With r2SCAN+rVV10, we obtain for InLuRb₂Br₆ (P2₁, monoclinic) a magnetic moment of 0.00 μB/atom.
Calculations on Cu₃Ba₂KAs₃ (P6̄2m, hexagonal) with GGA-PBE yield a magnetic moment of 0.00 μB/atom.
Calculations on SnRhHfLi (F4̄3m, cubic) with r²SCAN yield a magnetic moment of 0.00 μB/atom.
Calculations on NaRb₅Se₃ (Imm2, orthorhombic) with r2SCAN+rVV10 yield a magnetic moment of 0.00 μB/atom.